compound & symmetry & theory & result \\
\hline
monoclinic SrGa2Sn4 & #8 & hybrid DFT (HSE06) & magnetic moment per atom 0.00 Bohr magnetons per atom \\
LiYIn2 & Cmcm & DFT-PBEsol & ΔEf -0.48 eV per atom \\
monoclinic aluminium phosphate (AlPO4) & #9 & r2SCAN+rVV10 & minimum optical phonon frequency at q = 0 26 cm^-1; top of the phonon spectrum at Γ with the LO–TO correction applied 1244 cm^-1 \\
CuC2N3 & Cmcm & optB86b-vdW & mean atomic volume 13.4 Å³ per atom \\
triclinic TiNbO3N & #2 & r2SCAN, of the electrons alone, at long wavelengths & n 2.854; double refraction 0.252 \\
orthorhombic LiAl2B4 & #71 & r2SCAN with the coupling to phonons & r2SCAN Sommerfeld coefficient 2.39 mJ/(mol K²) \\
tetragonal RbClF2 & #140 & G0W0 with spin-orbit coupling & calculated energy gap 7.31 eV \\
K2ZrMoO6 & Fm-3m & DFT (r2SCAN) & mean atomic volume 13.1 Å³ per atom \\
tetragonal Zr2TcAu & #123 & DFT (r2SCAN) & mean atomic volume 18.8 Å³ per atom \\
orthorhombic Li9Cu4Cl7 & #65 & r2SCAN, for the best-conducting or the mean polarisation & lowest plasmon energy for the most conductive or the average polarisation 2.51 eV \\
rhombohedral Ca5Ga5Si3H2 & #160 & DFT (r2SCAN) & mass density 3.45 g/cc; energy relative to competing phases 37 meV/atom; cohesive energy of the solid 3.43 eV per atom; DOS(EF) 0.31 per eV per atom \\
HgWO4 & P2/c & r2SCAN+rVV10 & calculated energy gap 2.41 eV \\
tetragonal CuSbCl4 & #88 & r2SCAN+D4 & ΔEf -0.84 eV per atom \\
tetragonal LaSbS & #139 & DFT-PBEsol & magnetic moment per atom 0.00 Bohr magnetons per atom \\
BaAuPb3 & I4mm & DFT (r2SCAN) & magnetic moment per atom 0.00 Bohr magnetons per atom \\
hexagonal ThScB4 & #191 & DFT-PBEsol & magnetic moment per atom 0.00 Bohr magnetons per atom \\